We ran r2SCAN+rVV10 on Mn2Au3 [I4/mmm] and found that its enthalpy of formation is -0.32 eV atom⁻¹.
We ran AFQMC on cohesion (against r2SCAN+rVV10) on chalcopyrite ZnGeAs₂ and found that its ΔE_coh (AFQMC − DFT) is -0.15 eV atom⁻¹.
When YMoSbO7 [P-3] is calculated with r2SCAN+rVV10, the volume is 15.1 Å^3/atom.
We ran r2SCAN+rVV10 on HfO₇N₂ [No. 148] and found that its magnetization M is 0.00 μB/atom.
We ran r²SCAN on TiZnSn6 [P3m1] and found that its enthalpy of formation is -0.02 eV atom⁻¹.
When YFeOs intermetallic [No. 74] is calculated with r²SCAN, the maximum local magnetic moment is 2.84 Bohr magnetons, the Js is 0.55 T, the magnitude of the spin polarization at the Fermi level is 25 % and the energy gain of the FM state over the most stable alternative spin configuration is 63.9 meV per magnetic atom.
When FeOsO4 [P21212] is calculated with r2SCAN+U (remark: with a line 84% as strong at 561 cm⁻¹), the strongest IR peak position is 499 cm^-1.
We ran r²SCAN on manganese hydride (Mn₄H₃) [No. 111] and found that its mass per unit volume is 5.46 g/cm3, its ΔE vs. competing phases is 5 meV/atom, its atomisation energy per atom is 2.89 eV atom⁻¹ and its total DOS at the Fermi energy is 0.22 per eV per atom.